Calculated properties

| compound | space group | system | method | remark | heat of formation [eV atom⁻¹] | measured |
|---|---|---|---|---|---|---|
| Bi6TeO12 | R-3 | - | HSE06 | - | -1.11 | - |
| orthorhombic Al₂SiO₅ | Cmcm | - | vdW-DF-cx | doubtful: it includes the strain energy of another functional's geometry | -3.03 | Al2SiO5 (sillimanite, Pnma): formation enthalpy -2586.1 kJ/mol (298.15 K) |
| orthorhombic ZrPd₂Si₂ | Cmc2₁ | - | r2SCAN+D3(BJ)-ATM+SOC | doubtful: it includes the strain energy of another functional's geometry | -0.83 | - |
| BaSr3SeTe3 | Amm2 | - | PBEsol | - | -1.81 | - |
| tetragonal CaCl₂ | P4₂/mnm | - | r2SCAN | - | -2.74 | CaCl2 (Pnnm): formation enthalpy -795.8 kJ/mol |
| monoclinic Ga₂Te₅ | C2/m | - | LDA | doubtful: it includes the strain energy of another functional's geometry | -0.19 | - |
| cubic Ti₄Mn₄Co₄SnGe₃ | P4̄3m | - | HSE06 | - | -0.02 | - |
| monoclinic ZnMoF₆ | C2/m | - | LDA | doubtful: it includes the strain energy of another functional's geometry | -2.49 | - |
| ZrAg2In | Fm-3m | - | BEEF-vdW | doubtful: it includes the strain energy of another functional's geometry | -0.06 | - |
| Zn2Sn2P3As | C2 | - | MACE-MPA-0 (machine-learned potential) | - | -0.20 | - |
| tetragonal Hf₄NbC₅ | I4/m | - | r2SCAN+SOC | doubtful: it includes the strain energy of another functional's geometry | -1.07 | - |
| tetragonal Pd₆InSb | I4/mmm | - | optB88-vdW | doubtful: it includes the strain energy of another functional's geometry | -0.24 | - |
| PtSn4 | Ccce | - | PBEsol | - | -0.33 | - |
| rhombohedral Cu₂MoCl₆ | R3 | atomically thin sheet, thickness 1 layer | vdW-DF2 | doubtful: it includes the strain energy of another functional's geometry | -0.89 | - |
| monoclinic Y₆Sb₅Se | C2/m | - | r2SCAN+SOC | doubtful: it includes the strain energy of another functional's geometry | -1.54 | - |
| hexagonal BaFeO₃ | - | - | mBEEF | doubtful: it includes the strain energy of another functional's geometry | -2.23 | - |
| MgIn2CuAl3Ge2 | Amm2 | - | PBEsol | - | -0.03 | - |
| orthorhombic TiRh₂ | Pnma | - | PBEsol | - | -0.73 | - |
| tetragonal Fe₃B₂ | P4/mbm | - | LDA | doubtful: it includes the strain energy of another functional's geometry | -0.39 | - |
| Cd2Pb4Sn6Te10SeS | P1 | - | SG4 | doubtful: it includes the strain energy of another functional's geometry | -0.32 | - |
| Y4RuPt3 | P4/mmm | - | PBEsol | - | -0.96 | - |
| orthorhombic Cs₂Pt₃S₄ | Fmmm | - | PBEsol | - | -0.78 | - |
| cubic In₆Al₂PtO₈ | Fm3̄m | - | HSE06 | - | -1.83 | - |
| orthorhombic Ti₃Co₂Si₃ | Cmcm | - | PBEsol | - | -0.84 | - |